Si2GeO6 in C222 by HSE06 (remark: doubtful: it includes the strain energy of another functional's geometry) => alloy formation enthalpy from the P6222 parent compounds SiO₂ and GeO₂ 3.400 meV atom⁻¹